Within r2SCAN, Rh impurity in molybdenum silicide MoSi2 [I4/mmm] (rich limits set by the pure elements or spontaneous vacancies, ignoring other compounds) (remark: this method missed its lab check; may not be converged with the cell's size; this route is in doubt) is found to have an equilibrium activation energy Q for diffusion via Mo vacancies in the Mo-rich limit, measured from its lowest-energy site of 9.89 eV, a Mo-rich equilibrium activation enthalpy of diffusion via V_Si, with its most stable site as the zero of energy of 2.91 eV, a Si-rich equilibrium activation enthalpy of diffusion via V_Mo, with its most stable site as the zero of energy of 8.47 eV and an equilibrium activation energy Q for diffusion via Si vacancies in the Si-rich limit, measured from its lowest-energy site of 5.73 eV. Within optB86b-vdW on r2SCAN geometries, In impurity in molybdenum nitride MoN [Pnma] (rich limits set by the pure elements or spontaneous vacancies, ignoring other compounds) (remark: the same calculation in r2SCAN missed its lab check; the perfect host can distort, which makes this less sure; this route is in doubt) is found to have an equilibrium activation energy Q for diffusion via Mo vacancies in the Mo-rich limit, measured from its lowest-energy site of 3.57 eV and a N-rich equilibrium activation enthalpy of diffusion via V_Mo, with its most stable site as the zero of energy of 2.50 eV. Within optB86b-vdW on r2SCAN geometries, dissolved Ti in MoP [P-6m2] (rich limits set by the pure elements or spontaneous vacancies, ignoring other compounds) (remark: the same calculation in r2SCAN missed its lab check; this route is in doubt) is found to have an equilibrium activation energy Q for diffusion via Mo vacancies in the Mo-rich limit, measured from its lowest-energy site of 6.20 eV and a P-rich equilibrium activation enthalpy of diffusion via V_Mo, with its most stable site as the zero of energy of 4.83 eV. Within PBEsol on r2SCAN geometries, Si impurity in Mo-Al compound Mo3Al [Pm-3n] (rich limits set by the pure elements or spontaneous vacancies, ignoring other compounds) (remark: the same calculation in r2SCAN missed its lab check; this route is in doubt) is found to have an equilibrium activation energy Q for diffusion via Mo vacancies in the Mo-rich limit, measured from its lowest-energy site of 7.37 eV and an Al-rich equilibrium activation enthalpy of diffusion via V_Mo, with its most stable site as the zero of energy of 5.78 eV. Within RPBE on r2SCAN geometries, Bi impurity in molybdenum carbide MoC [P-6m2] (rich limits set by the pure elements or spontaneous vacancies, ignoring other compounds) (remark: the same calculation in r2SCAN missed its lab check; this route is in doubt) is found to have an equilibrium activation energy Q for diffusion via Mo vacancies in the Mo-rich limit, measured from its lowest-energy site of 7.68 eV and a C-rich equilibrium activation enthalpy of diffusion via V_Mo, with its most stable site as the zero of energy of 7.31 eV. Al impurity in molybdenum silicide Mo3Si [Pm-3n] (rich limits set by the pure elements or spontaneous vacancies, ignoring other compounds) was studied in optB86b-vdW on r2SCAN geometries (remark: the same calculation in r2SCAN missed its lab check; this route is in doubt), where its equilibrium activation energy Q for diffusion via Mo vacancies in the Mo-rich limit, measured from its lowest-energy site equals 6.05 eV and its Si-rich equilibrium activation enthalpy of diffusion via V_Mo, with its most stable site as the zero of energy equals 4.02 eV.